optB88-vdW//r²SCAN+rVV10 run on a-SiO₂ (4.1 OH/nm²), trichloro(cyclopentadienyl)hafnium adsorbed, A = 1.45 nm² per cell (remark: not checked against measurements; one patch of a glass that a learned potential made; the slab has a lower form) finished: energy of molecular adsorption, with negative values meaning bound = -1.12 eV